First-principles data

## Cu2In4SbAsTe4 [C222]
DFT-LDA results
formation enthalpy: -0.21 eV atom⁻¹

## InAl<sub>5</sub>As<sub>4</sub>P<sub>2</sub> [P3m1]
PET-OMAD-S (machine-learned potential) results
remark: without LO-TO splitting
highest-frequency Γ mode without LO–TO splitting: 432 1/cm